Formula	System	Theory	Remark	Result
N interstitial near the amorphous HfO2/amorphous In3GaZn2O8 interface	0.6 Å into the amorphous In3GaZn2O8 from interface 2, bonded to 2 O at charge +3, bonded to 2 Hf + 1 In + 1 O at charge -1	HISS	one site in one model; the glass itself may hold the carrier; includes a wider rearrangement of the stack; not converged with the cell's size; the same calculation in HSE06 missed its lab check	+2/+1 CTL referenced to the VBM of amorphous In3GaZn2O8 2.39 eV; +1/0 CTL referenced to the VBM of amorphous In3GaZn2O8 2.66 eV
Zn on Al's site near the interface of amorphous Al2O3 on amorphous In3GaZn2O8	0.3 Å into the amorphous In3GaZn2O8 from interface 1, at a site bonded to 5 O	DFT-HSE06	one site in one model; a metastable level; involves a charge at which the stack's own anions bond to each other; not converged with the cell's size; this method missed its lab check	+1/0 CTL referenced to the VBM of amorphous In3GaZn2O8 1.10 eV; energy from the +1/0 transition level up to the amorphous In3GaZn2O8 CBM 1.16 eV; +1/0 CTL referenced to the VBM of amorphous Al2O3 0.93 eV; energy from the +1/0 transition level up to the amorphous Al2O3 CBM 4.51 eV